Computed values

Calculations on the reaction Ru(C5H5)(CO)2* + H2 → RuH(CO)2* + CpH on amorphous Ta2O5 at an OH density of 4.7 nm⁻², with the O-Ru(C5H5)(CO)2* product of RuCpEt(CO)2 + O-H* → O-Ru(C5H5)(CO)2* + C2H6 (1.27 nm² surface unit cell) with ωB97M-V//r²SCAN+rVV10 (remark: not checked against measurements; one patch of a glass that a learned potential made; the slab has a lower form) yield an overall reaction energy, separated reactants to separated products of 1.13 eV. Calculations on the reaction N-H* + Hf(OtBu)4 → N-Hf(OtBu)3* + tBuOH (Hf(OtBu)4 = tetrakis(tert-butoxo)hafnium) on NH-terminated TiN(111) (a full NH monolayer on the sites of the next N layer) (1.47 nm² surface unit cell) with r²SCAN+rVV10 (remark: not checked against measurements; the gaseous product is hardly bound there) yield a ΔE, separated reactants → adsorbed products of -0.68 eV. Calculations on the reaction HfCp(OMe)3 → Hf(C5H5)(OMe)2* + OMe* (HfCp(OMe)3 = (cyclopentadienyl)trimethoxohafnium) at a full inhibitor layer of acetic acid (bound by AcOH → C2H3O2* + ½ H2; 6.7 per nm²), less one molecule per cell, on bare Cu(111) (1.48 nm² cell, gas at 10 Pa) with transition-state theory on r²SCAN+rVV10 (remark: not checked against measurements; the inhibitors move aside, over an unknown barrier; the product can fall back, so it assumes a further step that takes 1 s; with estimated vibrations) yield a base-10 logarithm of the per-site net rate in s⁻¹ at 150 °C, assuming no competing reactions of -6.2, a base-10 logarithm of the per-site net rate in s⁻¹ at 250 °C, assuming no competing reactions of -8.2 and a base-10 logarithm of the per-site net rate in s⁻¹ at 350 °C, assuming no competing reactions of -9.5. Calculations on the reaction Cu(hfac)2 → Cu(hfac)* + hfac* (Cu(hfac)2 = bis(hexafluoroacetylacetonato)copper) on bare Ru(0001) (1.57 nm² cell) with RPBE//r²SCAN+rVV10 (remark: not checked against measurements) yield a ΔE, separated reactants → adsorbed products of 0.14 eV. Calculations on the reaction [C6H17N2Si]* + Ru(EtCp)2 → EtCp* + [C6H17N2Si]Ru(EtCp)* (Ru(EtCp)2 = bis(ethylcyclopentadienyl)ruthenium) at a full inhibitor layer of bis(dimethylamino)dimethylsilane (bound by SiMe2(NMe2)2 → SiC6H17N2* + ½ H2; 0.7 per nm²) on bare Co(0001) (1.47 nm² cell, gas at 10 Pa) with transition-state theory on r²SCAN+rVV10 (remark: not checked against measurements; from a constrained structure, not a true saddle; with estimated vibrations) yield a log k (base 10, k in s⁻¹) for the surface reaction from the adsorbed state at 250 °C of -9.1. With HSE06-D3(BJ)//r²SCAN+rVV10, we obtain for the reaction O-H* + MoO2Cl2 → O-MoO2Cl* + HCl at a full inhibitor layer of bis(dimethylamino)dimethylsilane (bound by SiMe2(NMe2)2 + H* → SiC4H12N* + C2H7N; 1.7 per nm²) on amorphous HfO2 with 6.7×10¹⁴ OH/cm² (1.19 nm² surface unit cell) (remark: not checked against measurements; one patch of a glass that a learned potential made) an overall reaction energy, separated reactants to separated products of -0.96 eV. Calculations on the reaction O-H* + Ru(EtCp)2 → O-Ru(EtCp)* + EtCpH (Ru(EtCp)2 = bis(ethylcyclopentadienyl)ruthenium) at a full inhibitor layer of pyridine (bound by pyridine → C5H4N* + H*; 2.0 per nm²) on Mo native oxide, modeled as a-MoO3 with 4.1 OH/nm² (1.46 nm² surface unit cell) with optB88-vdW//r²SCAN+rVV10 (remark: not checked against measurements; a structure isn't fully relaxed; its electronic state is in doubt; one patch of a glass that a learned potential made) yield an overall reaction energy, separated reactants to separated products of 0.99 eV. With rev-vdW-DF2//r²SCAN+rVV10, we obtain for bis(ethylcyclopentadienyl)ruthenium adsorbed on a full inhibitor layer of octylphosphonic acid (bound by OctPO3H2 + OH* → PC8H18O3* + H2O; 4.1 per nm²) on amorphous SiO2 with 4.1 OH per nm² (1.45 nm² cell) (remark: not checked against measurements; one patch of a glass that a learned potential made; the slab has a lower form) an E_ads of the molecule (negative = bound) of -0.58 eV. Calculations on trichloro(cyclopentadienyl)hafnium adsorbed on a full inhibitor layer of aniline (bound by aniline → C6H6N* + ½ H2; 2.7 per nm²), less one molecule per cell, on pristine W(110) (1.48 nm² surface unit cell) with transition-state theory on rev-vdW-DF2//r²SCAN+rVV10 (remark: not checked against measurements; with estimated vibrations) yield an Arrhenius E_des for intact molecular desorption at 250 °C of 1.43 eV, a base-10 logarithm of the rate constant for desorption of the intact molecule in s⁻¹ at 150 °C of 1.5, a base-10 logarithm of the rate constant for desorption of the intact molecule in s⁻¹ at 250 °C of 4.8 and a base-10 logarithm of the rate constant for desorption of the intact molecule in s⁻¹ at 350 °C of 7.0. Calculations on the reaction O-H* + MoO2(acac)2 → O-MoO2(acac)* + Hacac (MoO2(acac)2 = bis(acetylacetonato)dioxomolybdenum) at a full inhibitor layer of acetic acid (bound by AcOH + OH* → C2H3O2* + H2O; 5.4 per nm²), less one molecule per cell, on amorphous Al2O3 with 7.2×10¹⁴ OH/cm² (1.11 nm² surface unit cell) with optB88-vdW//r²SCAN+rVV10 (remark: not checked against measurements; one patch of a glass that a learned potential made; the inhibitors move aside, over an unknown barrier; the reference layer relaxed to a lower form; the slab has a lower form) yield a ΔE‡ relative to the separated reactants of 0.99 eV, a transition-state energy relative to the adsorbed state of 2.44 eV, a ΔE, separated reactants → adsorbed products of 0.88 eV and an overall reaction energy, separated reactants to separated products of -0.20 eV. With transition-state theory on HSE06-D3(BJ)//r²SCAN+rVV10, we obtain for the reaction Ru(cymene)(C6H7)* + H2 → Ru(C6H7)(H2)* + cymene (with the co-reactant's H-H bond parted) on Cu2O(100) with 5.6 bridging OH per nm² (a model of copper's native oxide), carrying the product of Ru(cymene)(chd) → C16H21Ru* + H* (by C-H scission, and then H2O leaves to the gas, taking the surface's OH with it) (surface cell area 1.43 nm², p = 10 Pa) (remark: not checked against measurements; a lower path may exist; from a constrained structure, not a true saddle; the precursor's own reaction is doubtful; with estimated vibrations) a log10 of the reaction probability per surface collision at 250 °C of -17.1. Calculations on MoCl5 adsorbed on a full inhibitor layer of CF3C2H4SH (bound by CF3C2H4SH → C3H4SF3* + ½ H2; 5.9 per nm²) on pristine Mo(110) (1.54 nm² surface unit cell) with optB88-vdW//r²SCAN+rVV10 (remark: not checked against measurements) yield an E_ads of the molecule (negative = bound) of -0.57 eV. Calculations on HfCl4 adsorbed on a full inhibitor layer of butylphosphonic acid (bound by BuPO3H2 → PC4H10O3* + H*; 2.8 per nm²), less one molecule per cell, on wurtzite CoO(0001) with 5.7 bridging OH per nm² (a model of native cobalt oxide) (1.40 nm² surface unit cell) with transition-state theory on r²SCAN+rVV10 (remark: not checked against measurements; with estimated vibrations) yield an Arrhenius E_des for intact molecular desorption at 250 °C of 3.03 eV, a log10 of the pre-exponential for desorption of the adsorbed molecule without reaction, in s⁻¹, at 250 °C of 17.9, a base-10 logarithm of the rate constant for desorption of the intact molecule in s⁻¹ at 150 °C of -18.2, a base-10 logarithm of the rate constant for desorption of the intact molecule in s⁻¹ at 250 °C of -11.3 and a base-10 logarithm of the rate constant for desorption of the intact molecule in s⁻¹ at 350 °C of -6.6. Calculations on the reaction O-H* + MoO2Cl2 → O-MoO2Cl* + HCl on GaN(0001) with three OH and one H2O per four surface Ga atoms (surface cell area 1.05 nm², p = 10 Pa) with transition-state theory on optB88-vdW//r²SCAN+rVV10 (remark: r2SCAN+rVV10 missed its lab check on sticking probabilities; a lower path may exist; includes a rearrangement of the surface; other bonds change too; the polar slab has an unscreened field; the slab has a lower form) yield a base-10 logarithm of the per-site net rate in s⁻¹ at 150 °C, assuming no competing reactions of 0.9, a base-10 logarithm of the per-site net rate in s⁻¹ at 250 °C, assuming no competing reactions of 0.2, a base-10 logarithm of the per-site net rate in s⁻¹ at 350 °C, assuming no competing reactions of -0.3 and a base-10 logarithm of the per-site net rate in s⁻¹ at 450 °C, assuming no competing reactions of -0.6. With transition-state theory on optB88-vdW//r²SCAN+rVV10, we obtain for the reaction HfCp2Cl2 → Hf(C5H5)2Cl* + Cl* (HfCp2Cl2 = dichlorobis(cyclopentadienyl)hafnium) on bare cubic TaN(100), distorted (1.54 nm² cell, gas at 10 Pa) (remark: r2SCAN+rVV10 missed its lab check on sticking probabilities; a structure isn't fully relaxed; its electronic state is in doubt; the ideal slab's distortion is peculiar to this cell; the product can fall back, so it assumes a further step that takes 1 s) a base-10 logarithm of the per-site net rate in s⁻¹ at 150 °C, assuming no competing reactions of 2.0, a base-10 logarithm of the per-site net rate in s⁻¹ at 250 °C, assuming no competing reactions of 1.6, a base-10 logarithm of the per-site net rate in s⁻¹ at 350 °C, assuming no competing reactions of 1.4 and a base-10 logarithm of the per-site net rate in s⁻¹ at 450 °C, assuming no competing reactions of 1.2. With transition-state theory on rev-vdW-DF2//r²SCAN+rVV10, we obtain for the reaction MoO2Cl2 → MoO2Cl* + Cl* at a full inhibitor layer of acetic acid (bound by AcOH → C2H3O2* + ½ H2; 7.2 per nm²), less one molecule per cell, on pristine Pt(111) (surface cell area 1.67 nm², p = 10 Pa) (remark: not checked against measurements; an inhibitor lifts off the surface, over an unknown barrier; from a constrained structure, not a true saddle; includes a rearrangement of the surface; the inhibitors move aside, over an unknown barrier; the top may be a constrained point on the way into the layer; with estimated vibrations) an Arrhenius E_a of the reaction from the adsorbed state at 400 °C of 0.31 eV, a log k (base 10, k in s⁻¹) for the surface reaction from the adsorbed state at 400 °C of 10.3, a log k_b (base 10, backward reaction, s⁻¹) at 400 °C of 10.7 and a log10 of the site-normalized forward reaction rate in s⁻¹ at 400 °C, treating the reaction as irreversible of 1.4. Calculations on the reaction O-H* + Mo(NMe2)4 → O-Mo(NMe2)3* + HNMe2 (Mo(NMe2)4 = tetrakis(dimethylamido)molybdenum) on disordered RuO2 layer on Ru(0001), with 3.8 OH per nm² (a model of ruthenium's native oxide) (1.57 nm² cell) with optB88-vdW//r²SCAN+rVV10 (remark: r2SCAN+rVV10 missed its lab check on barriers; a lower path may exist; its electronic state is in doubt; one patch of a glass that a learned potential made) yield a ΔE‡ relative to the separated reactants of -3.63 eV. Calculations on the reaction Ru(EtCp)2 → C14H17Ru* + H* (by C-H scission; Ru(EtCp)2 = bis(ethylcyclopentadienyl)ruthenium) at a full inhibitor layer of aniline (bound by aniline → C6H6N* + ½ H2; 3.0 per nm²) on pristine Rh(111) (surface cell area 0.99 nm², p = 10 Pa) with transition-state theory on rev-vdW-DF2//r²SCAN+rVV10 (remark: not checked against measurements; its electronic state is in doubt; r2SCAN+rVV10's magnetism here may be an artefact; with estimated vibrations) yield a log k_b (base 10, backward reaction, s⁻¹) at 250 °C of 11.1 and a log10 of the reaction probability per surface collision at 250 °C of -12.8. With rev-vdW-DF2//r²SCAN+rVV10, we obtain for the reaction Ru(tmm)(CO)3 → Ru(tmm)(CO)2* + CO (Ru(tmm)(CO)3 = tricarbonyl(trimethylenemethane)ruthenium) on β-Si3N4(0001) with Cl and NH coverages of 6.0 and 6.0 nm⁻² (1.50 nm² surface unit cell) (remark: not checked against measurements) a ΔE, separated reactants → adsorbed products of 1.30 eV, an overall reaction energy, separated reactants to separated products of 1.36 eV and a desorption energy of the gaseous by-product of 0.07 eV.